DFT results

Formula  Space group  Case  Theory  Remark  Result
zinc-blende ScN  F-43m  neutral Li interstitial, 32-atom cell, N-rich  DFT (PBEsol)  -  defect formation enthalpy ΔHf 0.24 eV
ordered In0.5Ga0.5Se  #8  atomically thin sheet, 2 layers  PBE+D3(BJ)  doubtful  conduction band minimum below the vacuum level 4.42 eV
ordered Zr0.5Ti0.5C  #166  Sc substitutional on Ti, 1 in 7  DFT (PBEsol)  -  near-Fermi-level density of states (DOS, window half-width ≈ 0.4 eV) 0.180 states/eV per atom
ordered VTa0.5Nb0.5O4  #44  -  PET-OMat-S (machine-learned potential)  -  vt (polycrystal) 3.717 km s⁻¹; θD from elastic constants 547.5 K
ordered GaAs0.2Sb0.8(100) surface  #44  6.5 Å film  SevenNet-0 (machine-learned potential)  -  surface formation energy 0.38 J/m^2
ordered Hg0.5Zn0.5S(11-20) surface  #160  7.9 Å film  DFT (PBE)  -  ionization potential (IP) 5.80 eV
ordered MgSn0.5Si0.5N2(100) surface  #82  11.8 Å film  PET-MAD-S 1.6 (machine-learned potential)  -  surface formation energy 3.14 J/m^2
CHf2N(10-10) surface  #164  8.2 Å film  DFT (PBE)  doubtful: it includes the strain energy of another functional's geometry  surface formation energy 2.56 J/m^2
Al3NbPt2(110) surface  #26  7.4 Å film  DFT (PBEsol)  doubtful: it includes the strain energy of another functional's geometry  surface formation energy 1.61 J/m^2
AlSb  #156  Si substitutional on Al, 1 in 18  PET-OMat-S (machine-learned potential)  -  substitution energy E_sub 1.11 eV
ordered Hf0.5Ti0.5O2  #141  -  DFT-LDA  -  calculated Eg^dir 3.492 eV
AlGaN6Sc4(010) surface  #12  13.8 Å film  DFT (PBE)  -  conduction band minimum below the vacuum level 2.70 eV